According to r2SCAN+rVV10, neutral Ni on the Ge site (NiGe) in NiInGe in F-43m (24-atom supercell, elemental reference states) (remark: doubtful) has a formation energy of 0.97 eV.
At the HISS level, TaSrNO2 in P4mm shows a theoretical largest energy gap near the Fermi level of 3.327 eV and a theoretical energy of the lowest unoccupied state relative to the highest occupied state of 3.327 eV. Experiment gives TaSrNO2 (I4/mcm) a band gap of 2.1 eV.
At the r²SCAN level, Ni5PdSi3 in Amm2 shows a cell volume per atom of 11.4 A^3/atom.
According to GGA-PBEsol, the (110) AuMgSb surface in F-43m (t_film = 13.7 Å) has a theoretical electronic band gap of 0.00 eV.